First-principles data

Within r2SCAN+rVV10, monoclinic C8H18N4O6 [P21/c, No. 14] is found to have a mean Bader charge (C) of 1.12 e, a mean Bader charge (H) of 0.21 e, a mean Bader charge (O) of -1.25 e and a mean Bader charge (N) of -1.31 e.

orthorhombic intermetallic YbPtGa [Pnma, No. 62] was studied in r²SCAN, where its mean Bader charge (Yb) equals 1.45 e, its mean Bader charge (Pt) equals -1.65 e and its mean Bader charge (Ga) equals 0.20 e.

Within r²SCAN, trigonal yttrium indium carbide (Y9In3C2) [P-3m1, No. 164] is found to have a mean Bader charge (Y) of 1.41 e, a mean Bader charge (In) of -2.40 e and a mean Bader charge (C) of -2.42 e.

Within r²SCAN, tetragonal intermetallic Nb4Rh5Zn [P4/mmm, No. 123] is found to have a mean Bader charge (Nb) of 1.07 e, a mean Bader charge (Rh) of -0.94 e and a mean Bader charge (Zn) of 0.39 e.

orthorhombic cesium silver phosphide (Cs2AgP) [Cmcm, No. 63] was studied in r2SCAN+rVV10, where its mean Bader charge (Cs) equals 0.70 e, its mean Bader charge (Ag) equals -0.19 e and its mean Bader charge (P) equals -1.20 e.

Within r2SCAN+rVV10, hexagonal potassium zinc antimonide (KZnSb) [P63/mmc, No. 194] is found to have a mean Bader charge (K) of 0.77 e, a mean Bader charge (Zn) of 0.17 e and a mean Bader charge (Sb) of -0.95 e.

orthorhombic MgSnAsP [I212121, No. 24] was studied in r2SCAN+rVV10, where its mean Bader charge (Mg) equals 1.61 e, its mean Bader charge (Sn) equals 0.95 e, its mean Bader charge (As) equals -1.20 e and its mean Bader charge (P) equals -1.35 e.

tetragonal intermetallic ZrNbAg [P4/nmm, No. 129] was studied in r²SCAN, where its mean Bader charge (Zr) equals 1.07 e, its mean Bader charge (Nb) equals -0.35 e and its mean Bader charge (Ag) equals -0.72 e.

Sr3GaAlSi2 [Imm2] was studied in r²SCAN, where its mean Bader charge (Sr) equals 1.33 e, its mean Bader charge (Ga) equals -1.07 e, its mean Bader charge (Al) equals 0.92 e and its mean Bader charge (Si) equals -1.92 e.

Pd8CuSb2 [Immm] was studied in r²SCAN, where its mean Bader charge (Pd) equals -0.20 e, its mean Bader charge (Cu) equals 0.25 e and its mean Bader charge (Sb) equals 0.69 e.

MgGaMoO4 [Imma] was studied in r2SCAN+U, where its mean Bader charge (Mg) equals 1.76 e, its mean Bader charge (Ga) equals 1.94 e, its mean Bader charge (Mo) equals 1.91 e and its mean Bader charge (O) equals -1.40 e.

orthorhombic palladium lead telluride (Pd3Pb2Te2) [Pmmn, No. 59] was studied in r²SCAN, where its mean Bader charge (Pd) equals -0.32 e, its mean Bader charge (Pb) equals 0.66 e and its mean Bader charge (Te) equals -0.18 e.

Within r²SCAN, orthorhombic calcium indium fluoride (CaInF5) [Immm, No. 71] is found to have a mean Bader charge (Ca) of 1.73 e, a mean Bader charge (In) of 2.23 e and a mean Bader charge (F) of -0.79 e.

tetragonal neodymium cobalt germanide (NdCoGe3) [I4mm, No. 107] was studied in r²SCAN, where its mean Bader charge (Nd) equals 1.56 e, its mean Bader charge (Co) equals -0.47 e and its mean Bader charge (Ge) equals -0.36 e.

KCdZnCl5 [C2/c] was studied in r2SCAN+rVV10, where its mean Bader charge (K) equals 0.88 e, its mean Bader charge (Cd) equals 1.24 e, its mean Bader charge (Zn) equals 1.18 e and its mean Bader charge (Cl) equals -0.66 e.

Within r²SCAN, Ga-jadeite (NaGaSi2O6) is found to have a mean Bader charge (Na) of 0.89 e, a mean Bader charge (Ga) of 2.08 e, a mean Bader charge (Si) of 3.33 e and a mean Bader charge (O) of -1.61 e.

tetragonal Ti2FeNiIr2Ga2 [P-4m2, No. 115] was studied in r²SCAN, where its mean Bader charge (Ti) equals 1.48 e, its mean Bader charge (Fe) equals -0.10 e, its mean Bader charge (Ni) equals -0.31 e, its mean Bader charge (Ir) equals -1.64 e and its mean Bader charge (Ga) equals 0.37 e.

Within r2SCAN+U, triclinic K6CuSi2O8 [P-1, No. 2] is found to have a mean Bader charge (K) of 0.85 e, a mean Bader charge (Cu) of 1.04 e, a mean Bader charge (Si) of 3.27 e and a mean Bader charge (O) of -1.58 e.

orthorhombic intermetallic La2Ir2In [Immm, No. 71] was studied in r²SCAN, where its mean Bader charge (La) equals 1.43 e, its mean Bader charge (Ir) equals -1.44 e and its mean Bader charge (In) equals 0.02 e.

tetragonal intermetallic Ru2PdGa4 [I4/mmm, No. 139] was studied in r²SCAN, where its mean Bader charge (Ru) equals -0.67 e, its mean Bader charge (Pd) equals -0.63 e and its mean Bader charge (Ga) equals 0.49 e.

Sc3MgIn2 [C2/m] was studied in r²SCAN, where its mean Bader charge (Sc) equals 1.23 e, its mean Bader charge (Mg) equals 0.84 e and its mean Bader charge (In) equals -2.27 e.

cubic rubidium cadmium tin bromide (Rb4Cd3SnBr12) [Im-3m, No. 229] was studied in r2SCAN+rVV10, where its mean Bader charge (Rb) equals 0.89 e, its mean Bader charge (Cd) equals 1.08 e, its mean Bader charge (Sn) equals 1.24 e and its mean Bader charge (Br) equals -0.67 e.

Within r²SCAN, orthorhombic sodium lithium zinc fluoride (NaLiZnF4) [Cmcm, No. 63] is found to have a mean Bader charge (Na) of 0.90 e, a mean Bader charge (Li) of 0.91 e, a mean Bader charge (Zn) of 1.46 e and a mean Bader charge (F) of -0.82 e.

hexagonal intermetallic YAuSn [P63mc, No. 186] was studied in r²SCAN, where its mean Bader charge (Y) equals 1.71 e, its mean Bader charge (Au) equals -1.39 e and its mean Bader charge (Sn) equals -0.32 e.